Computed values

We ran DFT (r2SCAN) on Ir on Ti's site in tetragonal SrTiO3 (space group I4/mcm) (charge -1) (remark: such values missed their lab check, which had only other elements) and found that its initial-state Sr 3d binding-energy shift from the perfect crystal (mean over 8 atoms 3.4 Å from the defect's centre) is 0.15 eV and its initial-state Ti 2p binding-energy shift from the perfect crystal (mean over 3 atoms 3.9 Å from the defect's centre) is -0.17 eV.